formula  space group  case  functional  remark  result
the gas-phase dissociative ionization e⁻ + SnCl3(OMe) → SnCl2(OMe) + Cl⁺ + 2 e⁻  -  -  ωB97M-V//ωB97X-D3(BJ)  not checked against measurements  thermochemical onset at 0 K 16.58 eV
pristine (100) surface of TiN  -  1,3-dimethylimidazol-2-ylidene adsorbed, 1.16 nm² cell  r2SCAN+rVV10  -  change in surface dipole moment per simulation cell upon adsorption (positive when its positive end faces outward) 0.71 e Å; work function change ΔΦ on adsorption -1.12 eV; ZPE correction to the adsorption energy 0.05 eV; harmonic adsorption entropy at 250 °C and 1 bar -183 J/(mol K)
gaseous LaI2  -  name: lanthanum diiodide  CCSD(T)//ωB97X-D3(BJ)  not checked against measurements; probably a little low, as the bonds to iodine come out too short  vertical detachment energy (VDE) of the anion 1.70 eV
reaction [Zn(NH3)3(H2O)3]²⁺ + NH3 ⇌ [Zn(NH3)4]²⁺ + 3 H2O in aqueous solution  -  -  r2SCAN-D4/SMD//B3LYP-D4 with no outer waters  the same calculation in ωB97M-V/SMD missed its lab check; the method's mean absolute error on like measurements is 8.8 log units  log₁₀ K_bind (25 °C) 7.8
fcc Ir(111)/N/fcc Ir(111) junction with 3.5 N atoms per nm²  -  listed from the bottom up, close-packed rows parallel, the two leads aligned  r2SCAN  an idealized interface  Bader charge of interlayer N, averaged over atoms -0.93 e; shortest N–Ir interatomic distance 1.90 Å
Hg3Tl  Pm-3m  r2SCAN structure  PBEsol + Boltzmann transport with a constant mean free path  not checked against measurements  transverse orbital magnetoresistance Δρ/ρ at Bλ = 100 T nm (averaged over three axes) 1.7 %; transverse orbital magnetoresistance Δρ/ρ at Bλ = 1000 T nm (averaged over three axes) 30 %; longitudinal orbital MR ratio [ρ(B) − ρ(0)]/ρ(0) at Bℓ = 100 T nm, three-axis mean 1.4 %; longitudinal orbital MR ratio [ρ(B) − ρ(0)]/ρ(0) at Bℓ = 1000 T nm, three-axis mean 17 %
gas-phase elimination of an atomic oxygen anion from OsOF⁻ to leave OsF  -  -  ωB97M-V//ωB97X-D3(BJ)  not checked against measurements; includes a large, rough spin-orbit shift  D(0 K) 7.03 eV
wurtzite AlN(0001) thin-film capacitor with its top and bottom Ni(110) electrodes shorted together  -  8 cation planes thick, fcc Ni strained to fit the film, abrupt single-domain model, planes counted from the interface that the polarization points away from  r2SCAN+rVV10  not checked against measurements  Bader charge averaged over the cations in cation plane 7 2.40 e; Bader charge averaged over the cations in cation plane 8 2.28 e